Calculated properties

With PBEsol ΔSCF on r2SCAN+rVV10 geometries, we obtain for a Zr atom (bonded to 4 Cl, and to F of the surface) of intact adsorbed ZrCl4 on amorphous SiO2 surface at a coverage of 4.1 F atoms per nm² (adsorbed at an areal density of 0.69/nm²) (remark: not checked against measurements; one small patch, and a learned potential made the glass; the surface is metastable, as it has a lower form; less sure for a transition metal in a compound) a zirconium 3d5/2 core-electron binding energy shift (ΔCEBE) from Zr bonded to 4 Cl in gaseous ZrCl4 of -0.71 eV. Calculations on AlAs:Se (F-43m, N_Se = 6.8×10²⁰ cm⁻³, 3.12% of As sites) (neutral dopants on a regular lattice, r2SCAN cell of the dopant-free crystal, SOC off) with LAK on r2SCAN geometries (remark: not checked against measurements) yield a penetration of the Fermi level into the rigid conduction band of the undoped host filled with as many electrons of 0.301 eV and a DOS at the Fermi level in the rigid-band approximation (undoped host, same electron density) of 3.9e+21 per eV per cm³. With r2SCAN-D4//rev-vdW-DF2, we obtain for solid Ga2(C5H4N)2(Me)4 (C5H4N has SMILES [c-]1ccccn1) (molecular crystal in C2/c with Z = 4 in the primitive cell, ordered approximant of a disordered structure) (remark: the same calculation in rev-vdW-DF2 missed its lab check on differences between like compounds; melting and decomposition are ignored; this method overstates metal-organics' vapor pressures, on average over tenfold) a log10 of the vapor pressure in Pa at 25 °C of -3.3, a log10 of the vapor pressure in Pa at 100 °C of 0.7, a log10 of the vapor pressure in Pa at 150 °C of 2.6, a log10 of the vapor pressure in Pa at 200 °C of 4.0 and a temperature for a sublimation pressure of 1 Torr of 410 K. Calculations on Pca2₁ Hf0.5Zr0.5O2 with 3.12% Ba on cation sites, compensated by vacancies on 1.56% of O sites ((111) film under -1% biaxial strain, one quasirandom Zr16Hf15BaO63 supercell, lowest of the unconstrained polarization-reversal paths found, 32 f.u. reversed) with DFT (r2SCAN) (remark: not checked against measurements) yield a ferroelectric switching energy barrier of 37.5 meV per formula unit. With PBEsol on r2SCAN+rVV10 geometries, we obtain for La substituting for Hf paired with an O vacancy at the 180° domain wall on (110) in polar orthorhombic (Pca2₁) Hf0.5Zr0.5O2 (tetragonal pattern flipped across the wall, polar layers aligned, layered cation order alternating along c, q = +1, sites (0, 0, 0) and (0.25, -0.25, -0.25) in the non-polar parent cell, 3-coordinated O site, 74 Å² of wall per defect, O passing through the cation plane as the wall moves) (remark: not checked against measurements; the defect changes its form as the wall passes; a layer can be half reversed, so the wall's places are only nominal; the wall slides freely from some places; depends on the cell's width; uncorrected for its images' field, which can attract the wall) an overall energy barrier for the domain wall to pass the defect, easier direction of 0.975 eV and an overall energy barrier for the domain wall to pass the defect, harder direction of 1.374 eV. Calculations on the gas-phase ion-pair formation e⁻ + Cu(nacnac)(N2) → Cu(N2)⁻ + nacnac⁺ (rearranged) + e⁻ (nacnac: N,N'-dimethyl-2,4-pentanediiminato) with B2GP-PLYP-D3(BJ)//ωB97X-D3(BJ) (remark: not checked against measurements) yield a thermochemical reaction threshold ΔE(0 K) of 7.65 eV. Calculations on the nitrogen–nitrogen complex (N_O–N_O) in rutile GeO2 (space group P42/mnm, #136) (charge +1, spin 1/2, about C1 symmetry, nucleus: Ge with 5 O at 1.87 to 1.89 Å and 1 N at 2.08 Å, 3.11 Å from the atom with the most spin) with DD-PBE0 on HSE06 geometries (remark: this charge is never the stable one; the isotropic part lacks core polarization) yield an isotropic ⁷³Ge hyperfine constant of -22.2 MHz and a uniaxial part (A∥ − A_iso)/2 of the Ge-73 hyperfine tensor of -1.87 MHz. Calculations on an O atom (bonded to 3 In and 1 Ga; 3.18 Å from the defect) at an O vacancy with one H 4.3 Å away (charge +1; as H on metal; the missing O was bonded to 1 In and 2 Ga; the metals nearest to the vacant site are Ga at 1.9 Å, In at 2.0 Å, Ga at 2.3 Å, In at 2.9 Å and Ga at 3.5 Å) in amorphous In-Ga oxide (In:Ga = 1:2) with HSE06 on r2SCAN geometries (remark: such values missed their lab check; a learned potential made the glass) yield a ¹⁷O NMR quadrupolar coupling parameter C_Q of 3.38 MHz. With r2SCAN with a full core hole, we obtain for an O atom (neighbours Ga at 1.88 Å (which has 4 O), Zn at 2.03 Å (4 O), Zn at 2.03 Å (4 O), In at 2.14 Å (6 O)) in In-Ga-Zn oxide (amorphous, 1:4:1 metal atomic ratio) (quenched, defect-free, sample ID 1, 1 eV broadening applied, energy calibrant: measured ZnO peak) (remark: not checked against measurements; a learned potential made the glass) a σ_peak (O K-edge absorption, 1st of 2 peaks) of 1.25 Mb and a maximum cross-section σ_max of O K-edge absorption peak 2 of 2 of 0.85 Mb. With r2SCAN with semicore states, we obtain for a Zn atom (bonded to 4 O at 1.96 to 2.04 Å) (the lower in coupling of 2 such) in amorphous indium-zinc oxide (1:2 In:Zn) (quenched structure 4, no defects) (remark: such values missed their lab check; a learned potential made the glass) a ⁶⁷Zn quadrupole coupling C_Q (eQV_zz/h) of 15.1 MHz. Calculations on an ordered monolayer of C6H6O (R-OH → RO* + H*, R = phenyl, H* on a surface anion) on clean (001) surface of monoclinic ZrO2 (molecular coverage 2.48 nm⁻², 2 per periodic cell) with optB88-vdW on rev-vdW-DF2 geometries (remark: this kind of calculation missed its lab check; such changes were mostly too negative; the surface may rebuild to a lower form) yield a work function change upon coating (vacuum level shift, no band bending) of -0.56 eV. Calculations on the (13 11 -1) face of cubic Ir (space group Fm-3m, #225) (vicinal to (110), no surface reconstruction) with DFT (PBEsol) (remark: not checked against measurements) yield an electron work function of 5.0 eV. With HSE06 (partly with r2SCAN force constants) + T-matrix and Boltzmann transport, we obtain for an arsenic-on-oxygen substitution (As_O) in wurtzite BeO (space group P63mc, #186) (charge state 0, 1 unpaired electron, defect density 1e20 cm⁻³, isotropic average) (remark: the same calculation in r2SCAN missed its lab check; leaves out scattering by the defect's spin or reorientation; from a small supercell, whose images affect the defect strongly) a 200 K lattice thermal conductivity of 156 W/m·K, a 400 K lattice thermal conductivity of 111 W/m·K and a 600 K lattice thermal conductivity of 85.6 W/m·K. With RPBE-D3//r2SCAN+rVV10, we obtain for N adsorbed on a freestanding MoSe2 monolayer (coverage 0.66 per nm², reacted: SeN (with Se from the surface, on Mo)) (remark: not checked against measurements; other products may be lower) an energy of reactive adsorption from the gas phase, negative for exothermic adsorption of -2.99 eV. With DFT (r2SCAN), we obtain for an O atom (neighbours Ga at 1.84 Å (which has 4 O), Ga at 1.91 Å (3 O), Zn at 1.98 Å (4 O); 2.77 Å from the defect) at an O vacancy holding one H (charge 0; as H on metal; the missing O was bonded to 2 Ga and 1 Zn; nearest metals Ga at 1.8 Å, Ga at 1.8 Å, Zn at 2.2 Å, Ga at 3.0 Å and Zn at 3.1 Å) in amorphous gallium-zinc oxide (2:1 Ga:Zn) (remark: a learned potential made the glass; this form is never the stable one in HSE06) a s-projected atomic spin population (PAW sphere) of 0.008 electrons and a n_p↑ − n_p↓ within the atomic PAW sphere of 0.050 electrons. With rev-vdW-DF2, we obtain for BBr2 on the (111) surface of molybdenum (remark: this method missed its lab check; some starts fell apart, so it may be short-lived) a formation energy (gas-phase references: HBr, BH3, H2) of -3.49 eV.